{"formula": "dilithium tetrachlorozincate", "sg": "Fd-3m, #227", "xc": "evGW0 from r²SCAN", "minimum direct band gap (evGW0) [eV]": 7.80}
{"formula": "RbKCuP", "sg": "P21/m, #11", "xc": "r²SCAN+rVV10", "mean atomic volume [A^3/atom]": 26.8}
{"formula": "Sr2Th8Co5Ni3", "sg": "Pmm2", "case": "no spin", "xc": "r²SCAN+rVV10", "ΔH_f [eV/atom]": -0.18}
{"formula": "lead metaantimonate", "sg": "P-31m, #162", "xc": "HSE06 hybrid DFT", "calculated min. direct gap [eV]": 3.71}
{"formula": "PbGeS2", "sg": "P21, #4", "xc": "HSE06 hybrid DFT", "calculated min. direct gap [eV]": 1.63}
{"formula": "3-fold coordinated V_O with neighboring Ti and Mg in HfO2 for Δμ(O) = −2 eV", "xc": "r²SCAN (Freysoldt)", "effective Hubbard U of the defect [eV]": 0.739, "binding energy E_b [eV]": 2.30}
{"formula": "SrSnS2", "sg": "P21/m, #11", "xc": "HSE06 hybrid DFT", "calculated min. direct gap [eV]": 0.67}
{"formula": "matlockite-type bismuthyl bromide", "case": "(001) surface", "xc": "DD-RSH-CAM, with the vacuum from r²SCAN+rVV10", "depth of the valence band maximum below the vacuum level from DD-RSH-CAM [eV]": 7.79, "electron affinity χ calculated with DD-RSH-CAM [eV]": 4.43, "expt.": "BiOBr (P4/nmm): ionisation energy = 5.94 eV (as-prepared powder, UPS)"}
{"formula": "Mg3Pd2Pt", "sg": "Cmmm, #65", "xc": "r2SCAN meta-GGA", "total magnetic moment per atom [μB/atom]": 0.00}
{"formula": "RbDyO2", "sg": "R-3m, #166", "case": "N_O", "xc": "the study of a defect (r²SCAN, against HSE06's band edges)", "classical barrier for nonradiative carrier capture [eV]": 0.80, "peak emission energy E_em [eV]": 1.72, "E_form (mid-gap Fermi level, growth conditions favoring the defect) [eV]": 2.22}
{"formula": "GaAs with 21% GaP, doped with 10^20.2 cm⁻³ Ge and 10^18.8 cm⁻³ Te, grown at 1000 °C with anion share 0 and 10^−1 bar of hydrogen, annealed at 475 °C", "xc": "r²SCAN", "log10 of the free hole concentration p in cm⁻³": 20.15, "log10 dopant solubility [cm^-3]": 20.35, "chemical-potential supersaturation [eV]": -0.0759}
{"formula": "B2 HfRu", "sg": "Pm-3m, #221", "case": "(110) surface", "xc": "PET-MAD, on a structure that it relaxed and DFT didn't", "adsorption energy of atomic nitrogen with the structure optimized and evaluated by a machine-learning potential [eV]": -1.37}